DFT results

Compound & Symmetry & Case & Method & Remark & Result & measured \\
\hline
ScYSi2O7 & C2 & - & DFT-r2SCAN & - & lattice parameter a 6.716 Å; b-axis length 8.680 Å; cell parameter along the c axis 4.683 Å; crystal density 3.751 g cm⁻³; mean NN distance 1.724 Å; average bond length from Y to its 6 closest atoms 2.283 Å & - \\
ordered Cd$_{0.1}$Hg$_{0.7}$Zn$_{0.2}$Te & P1 & - & Stillinger-Weber (force field) & - & compression modulus 44 GPa & - \\
ScGaO$_3$ & R3c & - & DFT-PBEsol & - & mixing energy relative to Sc$_2$O$_3$ and Ga$_2$O$_3$ in the R$\bar{3}$c structure 29.24 meV per atom & - \\
Ti$_2$ReRu & Fm$\bar{3}$m & W$_{\mathrm{Re}}$ defect, 1 out of 8 & optB88-vdW & doubtful: it includes the strain energy of another functional's geometry & substitution energy E$_{sub}$ 1.13 eV & - \\
CsCl-type LaMg & - & - & PET-MAD-S 1.6 (machine-learned potential) & - & compression modulus 33 GPa & - \\
(1 1 0)-oriented CoPd$_2$Ni$_2$ surface & I4mm & 3.7 Å thick film & DFT-PBEsol & - & specific surface energy 2.19 J m⁻² & - \\
(1 0 0)-oriented orthorhombic copper germanium selenide surface & Imm2 & 10.1 Å thick film & DFT-r2SCAN & doubtful: it includes the strain energy of another functional's geometry & specific surface energy 0.35 J m⁻² & - \\
InAl2GaAs3Sb & Cm & (010) surface, 10.4 Å film & PBE0@PBE & - & calculated band gap 2.04 eV & - \\
WSSe & R3m & sheet, 3 layers & HSE06@PBE & doubtful & E$_{vac}$ − E$_{CBM}$ 4.82 eV & - \\
(1 1 0)-oriented L10 FeNi surface & P4/mmm & 8.7 Å thick film & DFT-PBEsol & - & specific surface energy 2.79 J m⁻² & - \\
C40 niobium disilicide & P6$_4$22 & - & DFT-PBEsol & - & ΔH$_f$ -0.66 eV/atom & formation enthalpy -138 kJ/mol (298 K) \\
WReS3Te & P21/m & - & rVV10 & - & mean atomic volume 20.6 Å³/atom & - \\
B$_4$AlSb$_5$ & Imm2 & - & DFT-PBE & - & ΔH$_f$ 0.36 eV/atom & - \\
ordered Ge$_{1.5}$Si$_{1.5}$N$_4$ & C2 & Vac$_{\mathrm{N}}^{0}$ defect (site 4 of 4), 28-atom supercell, referenced to the pure elements & DFT-PBEsol & doubtful: it includes the strain energy of another functional's geometry & energy of formation 4.15 eV & - \\
CuGaIBr$_3$ & Cm & - & vdW-DF-cx & - & mean atomic volume 26.8 Å³/atom & - \\
PbSnSe2Te & R3m & - & rVV10 & - & lattice parameter a 4.216 Å; cell parameter along the c axis 29.52 Å & - \\